DFT results

crystal  space group  case  method  remark  result
Ga₃Co₄Cr  #123  point defect V_Co× (8-fold site), 32-atom supercell  r2SCAN  doubtful  density of states within about 0.4 eV of the Fermi level 0.511 states/eV per atom; spin polarisation near the Fermi level 39.70 %; net spin moment of the cell 16.28 μB; largest spin moment on one atom 1.774 μB
Nb₂Zr₄Hf₂CN₇  #12  middle pair  PBEsol  -  density of states within about 0.4 eV of the Fermi level 0.359 states/eV per atom; interaction energy of the pair (negative for attraction) 0.067 eV
Ru₄Ca₃Ge₄  #217  point defect Ga_Ge, 1/12 substitution  BEEF-vdW  -  density of states within about 0.4 eV of the Fermi level 0.547 states/eV per atom
Al₃Zr₂Hf₂  #191  point defect Nb_Zr, 1/12 substitution  MS-B86bl  -  density of states within about 0.4 eV of the Fermi level 0.569 states/eV per atom
Al₅CuMoLa  #5  -  r2SCAN  -  density of states within about 0.4 eV of the Fermi level 0.468 states/eV per atom
CoTiSi  #12  -  PBEsol  -  density of states within about 0.4 eV of the Fermi level 0.697 states/eV per atom
PuCaO₄  #166  point defect V_O× (10-fold site), 24-atom supercell  PBEsol  doubtful  density of states within about 0.4 eV of the Fermi level 0.613 states/eV per atom; spin polarisation near the Fermi level 100 %
Ni₇Ru  #225  point defect Co_Ru, 1/4 substitution  r2SCAN  -  density of states within about 0.4 eV of the Fermi level 1.077 states/eV per atom; spin polarisation near the Fermi level -67.05 %; net spin moment of the cell 28.33 μB; largest spin moment on one atom 1.998 μB
AlRu₆Zr₅  #12  point defect Hf_Zr (site 3 of 3), 1/10 substitution  HISS  -  density of states within about 0.4 eV of the Fermi level 0.183 states/eV per atom
Al₃Ir  #194  point defect Sn_Ir, Sn doping level: 25%  PBEsol  -  density of states within about 0.4 eV of the Fermi level 0.225 states/eV per atom
V5P3  P63/mcm  neutral V vacancy (15-fold site), 32-atom cell  r2SCAN  -  density of states within about 0.4 eV of the Fermi level 0.804 states/eV per atom
Ni₁₁YSi  #12  -  HSEsol  -  density of states within about 0.4 eV of the Fermi level 0.285 states/eV per atom; spin polarisation near the Fermi level -5.57 %; largest spin moment on one atom 1.005 μB
WPd2  Immm  neutral W vacancy, 27-atom cell  r2SCAN+rVV10  -  density of states within about 0.4 eV of the Fermi level 0.584 states/eV per atom
Ni₂IrSc₄  #166  point defect Hᵢ×, 28-atom supercell  HSE06  -  density of states within about 0.4 eV of the Fermi level 0.392 states/eV per atom
ordered In₀.₅Ga₁.₅BAs₃  #6  -  r2SCAN  -  density of states within about 0.4 eV of the Fermi level 0.032 states/eV per atom
InZr₂Mg  #139  point defect Nᵢ×, 32-atom supercell  PBEsol  -  density of states within about 0.4 eV of the Fermi level 0.798 states/eV per atom